Computed values

[transition-state theory on HSE06-D3(BJ)//r²SCAN+rVV10] a-SiO₂ (4.1 OH/nm²), reaction O-H* + MoCl5 → O-MoCl4* + HCl at a full inhibitor layer of dichlorodimethylsilane (bound by SiMe2Cl2 + H* → SiC2H6Cl* + HCl; 2.8 per nm²), 1.45 nm² supercell, gas pressure 10 Pa (remark: not checked against measurements; one patch of a glass that a learned potential made; the slab has a lower form; with estimated vibrations): log10 of the net turnover frequency in s⁻¹ at 250 °C, neglecting competing reactions = -8.4, log10 of the net turnover frequency in s⁻¹ at 400 °C, neglecting competing reactions = -7.0, log10 of the net turnover frequency in s⁻¹ at 550 °C, neglecting competing reactions = -6.1